Calculated properties

TiRuIrAl in P4mm by LDA → electronic density of states near the Fermi level (within about 0.4 eV) 0.443 states/eV per atom
IrAgCuAl$_{9}$ in P4mm, neutral C in an interstitial position, supercell of 24 atoms by GGA-PBE → electronic density of states near the Fermi level (within about 0.4 eV) 0.338 states/eV per atom
SiSn in P3m1, neutral Sn vacancy (next to 4 Sn), 24-atom cell by GGA-PBE → electronic density of states near the Fermi level (within about 0.4 eV) 0.294 states/eV per atom
MoCrAl in I4mm, neutral C in an interstitial position, supercell of 27 atoms by r²SCAN (remark: doubtful) → electronic density of states near the Fermi level (within about 0.4 eV) 0.621 states/eV per atom